{"compound": "monoclinic Sc2CuAgSn2S6", "space_group": "No. 8", "system": "uniaxial strain ε = +1% along [100]", "method": "PBEsol", "remark": "without LO-TO splitting", "maximum zone-center phonon frequency (no LO-TO splitting) [1/cm]": 361}
{"compound": "tetragonal Au2In2BiSb", "space_group": "No. 115", "system": "under biaxial strain of +1% in the (001) plane", "method": "PET-OMat-S (machine-learned potential)", "remark": "without LO-TO splitting", "maximum zone-center phonon frequency (no LO-TO splitting) [1/cm]": 120}
{"compound": "tetragonal Rb2TiCl4Br2", "space_group": "No. 139", "system": "under biaxial strain of +1.6% in the (001) plane", "method": "PET-OMat-S+D3(BJ) (machine-learned potential)", "remark": "without LO-TO splitting", "maximum zone-center phonon frequency (no LO-TO splitting) [1/cm]": 320}
{"compound": "monoclinic MgSnO3 (magnesium metastannate)", "space_group": "No. 11", "method": "PET-OMat-S (machine-learned potential)", "remark": "without LO-TO splitting", "maximum zone-center phonon frequency (no LO-TO splitting) [1/cm]": 679}
{"compound": "Ti2NiPt", "space_group": "P4mm", "method": "r2SCAN", "remark": "without LO-TO splitting", "maximum zone-center phonon frequency (no LO-TO splitting) [1/cm]": 262}
{"compound": "rhombohedral ordered Sr1.75Ca0.25As", "space_group": "No. 160", "system": "using the Sr7CaP4 cell parameters", "method": "HSE06", "remark": "without LO-TO splitting", "maximum zone-center phonon frequency (no LO-TO splitting) [1/cm]": 193}
{"compound": "tetragonal Ca2Pb3Bi2O2", "space_group": "No. 115", "method": "r2SCAN", "remark": "without LO-TO splitting", "maximum zone-center phonon frequency (no LO-TO splitting) [1/cm]": 318}
{"compound": "tetragonal InGaAl2N4", "space_group": "No. 82", "method": "CHGNet 0.3.0 (machine-learned potential)", "remark": "without LO-TO splitting", "maximum zone-center phonon frequency (no LO-TO splitting) [1/cm]": 627}
{"compound": "CdI2-type tin diselenide", "method": "LDA", "remark": "without LO-TO splitting", "maximum zone-center phonon frequency (no LO-TO splitting) [1/cm]": 245}
{"compound": "tetragonal MnCr2CuN", "space_group": "No. 123", "method": "HSE06", "remark": "without LO-TO splitting", "maximum zone-center phonon frequency (no LO-TO splitting) [1/cm]": 552}
{"compound": "monoclinic Rb2AuCuSe2", "space_group": "No. 12", "system": "ε = +2% along [100], all other strain components zero", "method": "PBEsol", "remark": "without LO-TO splitting", "maximum zone-center phonon frequency (no LO-TO splitting) [1/cm]": 311}
{"compound": "cubic MgYCu2", "space_group": "No. 225", "method": "PBEsol", "remark": "without LO-TO splitting", "maximum zone-center phonon frequency (no LO-TO splitting) [1/cm]": 239}